DFT results

## Sb + SiH3 dissociation channel of the isolated Sb(SiH3) molecule
r²SCAN-D4//ωB97X-D3(BJ) results
remark: not checked against measurements
bond dissociation energy at 0 K: 2.16 eV

## reaction Ti(CH3CH(CH3)OH)(CH3CH(CH3)O)2(NH2)* → Ti(CH3CH(CH3)O)2(NH2)* + CH3CH(CH3)OH* on N/Ti-terminated TiN(100)
rev-vdW-DF2 results
Ti-O distance in the transition state (breaking bond): 3.65 Å
magnitude of the transition state's imaginary frequency (rigid slab): 49 cm-1
net Bader charge on the adsorbate in the transition state: -0.31 e
zero-point correction to the forward barrier: -0.04 eV

## Al3Nb [I4/mmm], off-center F on Al's site, the 4d Al site, D022 structure
r2SCAN results
relaxation volume (256-site supercell): 3.5 Å³
distance from the defect atom to the nearest Al atom: 1.85 Å
displacement of the F defect atom from the center of its site: 1.22 Å
Bader charge of the F defect atom: -0.95 e

## reaction Al(CH3CH(CH2)CH3)2(CH3CH(CH3)O)* → Al(CH3CH(CH2)CH3)(CH3CH(CH3)O)* + CH3CH(CH2)CH3* on Al-terminated Al3Ti(110)
harmonic transition-state theory on RPBE//rev-vdW-DF2 results
remark: no saddle, as the path falls straight to the products
log10 of the forward rate constant in s⁻¹ (200 °C): 10.2
log10 of the forward rate constant in s⁻¹ (300 °C): 10.5
log10 of the forward rate constant in s⁻¹ (400 °C): 10.7
log10 of the backward rate constant in s⁻¹ (300 °C, per site at unit coverages): 6.5
log10 of the reaction probability per collision from the gas (300 °C): -6.1

## amorphous In-Ga oxide (In:Ga = 1:2), Ga atom (bonded to 5 O at 1.87 to 2.11 Å), defect-free, quenched sample 1
HSE06 on r²SCAN geometries results
remark: such values missed their lab check; a learned potential made the glass
quadrupole coupling C_Q of ⁷¹Ga: 14.2 MHz

## gaseous SnMe3(NCO), name: (isocyanato)trimethyltin
ωB97M-V//ωB97X-D3(BJ) results
remark: not checked against measurements
vertical ionization energy: 9.84 eV
adiabatic ionization energy: 9.19 eV
adiabatic electron affinity: 0.15 eV
anion vertical detachment energy: 2.04 eV

## OH-terminated amorphous Ta2O5 (4.7 OH nm⁻²), reaction O-H* + Ru(tmm)(CO)3 → O-Ru(CO)3(tmm·H)* (Ru(tmm)(CO)3 = tricarbonyl(trimethylenemethane)ruthenium) at a full inhibitor layer of (dimethylamino)trimethylsilane (bound by SiMe3(NMe2) + H* → SiC3H9* + C2H7N; 3.9 per nm²), less one molecule per cell,, 1.27 nm² supercell, gas pressure 10 Pa
transition-state theory on rev-vdW-DF2//r²SCAN+rVV10 results
remark: not checked against measurements; one patch of a glass that a learned potential made; the product can fall back, so it assumes a further step that takes 1 s; the slab has a lower form; with estimated vibrations
log10 of the net rate per site in s⁻¹, ignoring competing reactions (150 °C): -24.0
log10 of the net rate per site in s⁻¹, ignoring competing reactions (250 °C): -22.1
log10 of the net rate per site in s⁻¹, ignoring competing reactions (350 °C): -20.9

## zinc-blende GaAs [F-43m], P migration by the vacancy mechanism, path: the lowest for long-range travel, on As's site, paired with a vacancy of As, charge -1
HSE06 results
remark: the same calculation in r2SCAN missed its lab check
lowest principal value of the saddle's elastic dipole less the ground state's orientation average (positive if it expands the crystal): -5.8 eV
middle principal value of the saddle's elastic dipole less the ground state's orientation average (positive if it expands the crystal): 5.8 eV
highest principal value of the saddle's elastic dipole less the ground state's orientation average (positive if it expands the crystal): 14.0 eV

## 4H-SiC [P63mc], interstitial Si, 4H polytype, charge -1, spin 1/2, about C1 symmetry
HSE06 results
remark: this charge is never the stable one
net spin on all the C atoms: 0.34 electrons
net spin on all the Si atoms: 0.66 electrons

## surface reaction SiH2I* → SiH2* + I* on the Ni-terminated δ-Ni2Si(100) surface (axes b < a < c)
RPBE//rev-vdW-DF2 results
remark: not checked against measurements; a pose with a barely broken bond is lower
reaction energy (each species adsorbed separately): -0.16 eV

## oxidation of the Si-Si bond in the silicon cluster model Si(SiH3)3-SiH3 by H2O2 in aqueous solution, stepwise oxidation mechanism, 3 additional explicit waters, etchant concentration 1 mol/L
PBE0-D3(BJ)/SMD//B3LYP-D4 results
remark: this method missed its lab check; the change with temperature is unreliable
log10 of the Eyring rate per bond in s⁻¹ (80 °C, 1 mol/L of etchant): -5.9

## freestanding ZrO2 membrane with (100) faces and 6 cation layers, derived from the antipolar orthorhombic Pbca polymorph, Miller indices referred to a 10.1 × 5.3 × 5.1 Å cell, under +1.5% biaxial strain, clean surfaces
r²SCAN+rVV10 results
remark: not checked against measurements
mean bond length of O bound to 2 cations (at the surface): 1.98 Å
mean Bader charge of O bound to 2 cations (at the surface): -1.22 e
mean bond length of O bound to 4 cations (at the surface): 2.25 Å
mean Bader charge of O bound to 4 cations (at the surface): -1.38 e